{"compound": "Pd3NiLi4O8", "space_group": "C2/m", "method": "HSE", "calculated energy gap [eV]": 1.53}
{"compound": "PdRb2I2Cl2", "space_group": "Pmm2", "method": "HSE", "calculated energy gap [eV]": 1.96}
{"compound": "TiNaCsS3", "space_group": "C2/c", "method": "HSE", "calculated energy gap [eV]": 2.33}
{"compound": "VLuO3 perovskite", "method": "HSE", "calculated energy gap [eV]": 2.47}
{"compound": "PuThK2Te4", "space_group": "P2/m", "method": "r²SCAN+rVV10", "calculated energy gap [eV]": 0.00}
{"compound": "GdIrGe2", "space_group": "Immm", "method": "r²SCAN", "calculated energy gap [eV]": 0.00}
{"compound": "Cs2Hg3Sn2S8", "space_group": "P-1", "method": "HSE", "calculated energy gap [eV]": 2.63}
{"compound": "AgK2P", "space_group": "Cmcm", "method": "r²SCAN+rVV10", "calculated energy gap [eV]": 1.44}
{"compound": "LaEuCuS3", "space_group": "Pnma", "method": "HSE", "calculated energy gap [eV]": 1.16}
{"compound": "LiEu2(CN2)I3", "space_group": "Fd-3m", "method": "r²SCAN", "calculated energy gap [eV]": 1.24}
{"compound": "BN2S2OF7", "space_group": "P21/m", "method": "HSE", "calculated energy gap [eV]": 7.52}
{"compound": "CdBi4Se7", "space_group": "P-3m1", "method": "HSE", "calculated energy gap [eV]": 0.89}
{"compound": "Sr4PdPt", "space_group": "P4/mmm", "method": "r²SCAN", "calculated energy gap [eV]": 0.00}
{"compound": "LuPdSn", "space_group": "P-62m", "method": "r²SCAN", "calculated energy gap [eV]": 0.00}
{"compound": "K2CoWO10P2", "space_group": "P41212", "method": "HSE", "calculated energy gap [eV]": 3.65}
{"compound": "Au2PdF8", "space_group": "C2/m", "method": "HSE", "calculated energy gap [eV]": 1.43}
{"compound": "CsYB4H16", "space_group": "I41/a", "method": "HSE", "calculated energy gap [eV]": 7.40}
{"compound": "BaSr2GaO4F", "space_group": "I4/mcm", "method": "HSE", "calculated energy gap [eV]": 5.74}
{"compound": "HgPdS2", "space_group": "C2/c", "method": "HSE", "calculated energy gap [eV]": 1.90}
{"compound": "ThInNaBr6", "space_group": "P-31c", "method": "HSE", "calculated energy gap [eV]": 3.57}
{"compound": "NiCo5O12", "space_group": "P-1", "method": "HSE", "calculated energy gap [eV]": 2.13}
{"compound": "RuBaO4Br", "space_group": "C2/m", "method": "r²SCAN", "calculated energy gap [eV]": 0.27}
{"compound": "PaIBr", "space_group": "C2/m", "method": "HSE", "calculated energy gap [eV]": 0.36}
{"compound": "MgSc8", "space_group": "Fmmm", "method": "r²SCAN", "calculated energy gap [eV]": 0.00}
{"compound": "LaKRb2Br6", "space_group": "P21/c", "method": "HSE", "calculated energy gap [eV]": 5.89}
{"compound": "NpCuCl5", "space_group": "C2/c", "method": "HSE", "calculated energy gap [eV]": 1.83}
{"compound": "GeSi2H", "space_group": "P-3m1", "method": "HSE", "calculated energy gap [eV]": 1.20}
{"compound": "CuPrBaTe3", "space_group": "Cmcm", "method": "r²SCAN+rVV10", "remark": "4f levels left out", "calculated energy gap [eV]": 0.73}
{"compound": "C22H20Ag2F6N4O6S2", "space_group": "P-1", "method": "HSE", "calculated energy gap [eV]": 4.14}
{"compound": "CeS2Cl2", "space_group": "C2/m", "method": "HSE", "calculated energy gap [eV]": 1.58}
{"compound": "SnLaH", "space_group": "Cmcm", "method": "HSE", "calculated energy gap [eV]": 0.00}
{"compound": "Sc2CoIO8", "space_group": "Cmmm", "method": "HSE", "calculated energy gap [eV]": 3.23}